We ran r²SCAN with HSE06 band edges on Cl on S's site in Mg5SeS4 in I4/mmm (site 4e at 0 0 0.1, in the growth that favours it most) and found that its formation energy (charge +1, Fermi level at VBM) is -2.39 eV and its formation energy (charge 0, Fermi level at VBM) is 1.10 eV.
We ran r²SCAN+rVV10 on the (10-1) surface of RbVP2S7 in C2 (ending in S over P, S, S and RbVS) and found that its surface energy is 0.33 J m⁻².
We ran DD-RSH-CAM on Ho on Cd's site in CdPtGeO5 in C2/c (remark: further charges may be stable; 4f levels left out) and found that its trap level Et − Ev (+1/0) is 2.46 eV and its trap depth Ec − Et (+1/0) is 0.95 eV.
We ran DFT (r2SCAN) on the (-111) surface of CuB2S4O16 in P-1, #2 (outermost layer half a layer of O, subsurface 2 O, B, O, half a layer of O and O, from the bulk band edges) and found that its IP is 8.78 eV.
We ran hybrid DFT (HSE06) on the (112) surface of BaMg2F6 in P4/mmm, #123 (outermost layer Mg, subsurface 2 F, from the bulk band edges) and found that its IP is 9.63 eV.
We ran hybrid DFT (HSE06) on an iron substitutional on zinc in ZnAlSbTe in R3m, #160 and found that its trap level Et − Ev (0/-1) is 1.47 eV and its trap depth Ec − Et (0/-1) is 0.58 eV.
We ran hybrid DFT (HSE06) on Hg vacancy in MgHg4Se5 in I-4m2 (site 4e at 0 0 0.2) and found that its trap level Et − Ev (+4/+2) is 0.22 eV and its trap depth Ec − Et (+4/+2) is 0.20 eV.
When a chlorine substitutional on oxygen in α-zinc metaphosphate in C2/c, #15 (frac. coords [0.15, 0.26, 0.19], Wyckoff symbol 8f) is calculated with r²SCAN with HSE06 band edges, the zero-phonon line for hole capture in charge state -1 is 4.57 eV, the dFC (hole capture, initial charge state -1) is 1.67 eV, the avg. phonon energy (h⁺ capture at q = -1) is 59 meV, the lower bound to the Huang-Rhys S factor for hole capture at a centre in charge state -1 is 28.4, the classical barrier for nonradiative hole capture in charge state -1 is 1.26 eV and the emission peak energy for radiative hole capture in charge state -1 is 2.90 eV.
When a molybdenum-site vacancy in MgMoTeO6 (magnesium telluromolybdate) in P21212, #18 is calculated with hybrid DFT (HSE06), the trap level Et − Ev (-2/-6) is 2.82 eV and the trap depth Ec − Et (-2/-6) is 1.37 eV.
When the (210) surface of cubic zirconium oxysulfide (outermost layer O, subsurface O and S, from the bulk band edges) is calculated with DFT (r2SCAN), the electron affinity is 3.86 eV.
We ran r²SCAN+rVV10 with HSE06 band edges on a nickel interstitial in 2H-tungsten diselenide in P63/mmc, #194 (growth conditions giving the lowest defect formation energy) (remark: further charges may be stable) and found that its formation energy (charge +2, Fermi level at VBM) is 1.39 eV, its formation energy (charge +1, Fermi level at VBM) is 0.95 eV and its formation energy (charge 0, Fermi level at VBM) is 1.11 eV.
When YCuO3 in Pnma is calculated with DFT (r2SCAN), the NN Cu–O separation is 1.83 Å and the NN Y–O separation is 2.30 Å.
When a dilute Cu solute in Y8CoIn3 in P63mc, #186 is calculated with DFT (r2SCAN) (remark: it replaces Co), the solution energy E_sol at solute saturation is 0.05 eV and the misfit volume ΔV is 5.0 Å³ per solute atom.
When the (001) surface of Zr8Pd3Zn in P4/mmm, #123 (outermost layer half a layer of Pd, subsurface Zr, Zr, Pd, Zr, Zr and Zn) is calculated with DFT (r2SCAN), the isotropic surface stress f (tensile positive) is 1.2 N/m.
We ran hybrid DFT (HSE06) on the selenium self-interstitial in CaGa2Se4 (calcium selenogallate) in Fddd, #70 and found that its trap level Et − Ev (+2/0) is 0.80 eV, its trap depth Ec − Et (+2/0) is 2.23 eV, its trap level Et − Ev (0/-2) is 1.95 eV and its trap depth Ec − Et (0/-2) is 1.08 eV.
We ran r²SCAN with HSE06 band edges on Sb on Ge's site in 4H-Ge in P63/mmc (site 4f at 1/3 2/3 0.16, in the growth that favours it most) and found that its formation energy (charge +1, Fermi level at VBM) is 0.47 eV and its formation energy (charge 0, Fermi level at VBM) is 1.04 eV.